Calculated properties

We ran r²SCAN+rVV10 on Li₄O₈Zr₃ in No. 12 and found that its heat of formation is -3.01 eV/atom.